Calculations on Bi1 Sc2 Se1 (R$\bar{3}$m) with r²SCAN+D3(BJ) yield a DOS within ~0.2 eV of E$_F$ of 0.512 states/eV per atom and a Fermi-surface average of v$_F$ of 4.412 10⁵ m/s.
With r²SCAN+SOC, we obtain for the (111) face of Cu3 Sn1 (Pm$\bar{3}$m) (t$_{film}$ = 6.6 Å) (remark: doubtful) a DOS within ~0.2 eV of E$_F$ of 0.303 states/eV per atom.
With PBEsol, we obtain for Al1 Sb1 (Cm) (remark: doubtful) a DOS within ~0.2 eV of E$_F$ of 0.295 states/eV per atom.
With PBEsol, we obtain for a slab model of the (010) surface of Nb1 W1 (~11 Å slab cut parallel to the {100} planes of the cubic parent structure) a DOS within ~0.2 eV of E$_F$ of 0.986 states/eV per atom.
With PBEsol, we obtain for the (010) face of Bi2 Ti1 (Fddd) (t$_{film}$ = 7.6 Å) a DOS within ~0.2 eV of E$_F$ of 0.835 states/eV per atom.
With r²SCAN+SOC, we obtain for the (11-20) surface of La2RuSi (R3m) (10.4 Å film) a DOS within ~0.2 eV of E$_F$ of 0.885 states/eV per atom.
Calculations on the (100) face of Co1 Ni4 Si10 (I4/m) (t$_{film}$ = 8.5 Å) with vdW-DF-C09 yield a DOS within ~0.2 eV of E$_F$ of 0.341 states/eV per atom.
Calculations on the (10$\bar{1}$0) face of C1 Ta2 (P$\bar{3}$1m) (t$_{film}$ = 10.9 Å) with PBEsol yield a DOS within ~0.2 eV of E$_F$ of 0.554 states/eV per atom.
With PBEsol, we obtain for the (11$\bar{2}$0) face of Bi2 Hf3 P2 Ti1 (P3m1) (t$_{film}$ = 9.4 Å) a DOS within ~0.2 eV of E$_F$ of 0.535 states/eV per atom.
With HSE06, we obtain for the (100) face of Fe1 Ga1 Pt3 (C2/c) (t$_{film}$ = 4.4 Å) a DOS within ~0.2 eV of E$_F$ of 0.298 states/eV per atom, an electron spin polarization in an energy window around E$_F$ of -6.30 % and a maximum atom-resolved spin moment of 3.741 μ_B.
Calculations on the (001) face of Cr1 Ni4 (I4/m) (t$_{film}$ = 5.2 Å) with PBEsol yield a DOS within ~0.2 eV of E$_F$ of 1.619 states/eV per atom, an electron spin polarization in an energy window around E$_F$ of 38.39 % and a maximum atom-resolved spin moment of 2.826 μ_B.
Calculations on the (001) face of Mo1 Nb1 Si1 (Pnma) (t$_{film}$ = 4.0 Å) with PBEsol yield a DOS within ~0.2 eV of E$_F$ of 1.022 states/eV per atom.
Calculations on the (100) face of Cr1 Fe3 Ir4 (I4/mmm) (t$_{film}$ = 3.7 Å) with r²SCAN+SOC (remark: doubtful) yield a DOS within ~0.2 eV of E$_F$ of 1.089 states/eV per atom, a maximum atom-resolved spin moment of 3.188 μ_B and a largest single-atom μ$_{orb}$ (magnitude) of 0.092 μ_B.
Calculations on Ru5Ni2 (R-3m) with r²SCAN+SOC yield a DOS within ~0.2 eV of E$_F$ of 1.273 states/eV per atom.
With HSE06, we obtain for the (010) face of Ni2 Sc2 Si1 (C2/c) (t$_{film}$ = 5.0 Å) a DOS within ~0.2 eV of E$_F$ of 0.502 states/eV per atom.
With r2SCAN, we obtain for a slab model of the (0001) surface of Cu2 Sn3 (around 13 angstroms thick, outermost tin swapped out for aluminum) (remark: doubtful) a DOS within ~0.2 eV of E$_F$ of 0.483 states/eV per atom.
Calculations on a slab model of the (10$\bar{1}$0) surface of Al1 Cu2 (slab thickness ca. 11 Å, Miller indices {211} in the underlying cubic lattice, Ag substitution at the outermost Al positions) with PBEsol yield a DOS within ~0.2 eV of E$_F$ of 0.281 states/eV per atom.
Calculations on a nanosheet of S4 Sn1 W1 (Cm) (thickness of 2 layers) with HSE06 yield a DOS within ~0.2 eV of E$_F$ of 0.187 states/eV per atom.
Calculations on the (100) face of Cu1 Ga2 La1 Zn1 (I$\bar{4}$m2) (t$_{film}$ = 6.4 Å) with BEEF-vdW (remark: doubtful) yield a DOS within ~0.2 eV of E$_F$ of 0.706 states/eV per atom.
With PBEsol, we obtain for the (110) face of FeB-type ZrSi (t$_{film}$ = 5.0 Å) a DOS within ~0.2 eV of E$_F$ of 0.579 states/eV per atom.
Calculations on Pt5Zn4Ga (P4/mmm) with r2SCAN yield a DOS within ~0.2 eV of E$_F$ of 0.216 states/eV per atom.
Calculations on Cu1 Hf6 Te2 (P$\bar{6}$2m) with PBEsol yield a DOS within ~0.2 eV of E$_F$ of 0.457 states/eV per atom, a Voigt–Reuss–Hill shear modulus of 62.90 GPa, an isotropic Young's modulus in the Voigt–Reuss–Hill (VRH) scheme of 162.7 GPa, a C11 of 219.6 GPa, a C12 of 95.11 GPa and a C13 of 92.77 GPa.
With r2SCAN, we obtain for the (10$\bar{1}$0) face of Mn1 Ni3 Zn2 (P$\bar{3}$m1) (t$_{film}$ = 3.5 Å) a DOS within ~0.2 eV of E$_F$ of 0.543 states/eV per atom and an electron spin polarization in an energy window around E$_F$ of -18.46 %.
With HSE03, we obtain for the (001) face of Co1 Cr1 P2 (P2$_1$/m) (t$_{film}$ = 11.6 Å) a DOS within ~0.2 eV of E$_F$ of 0.552 states/eV per atom.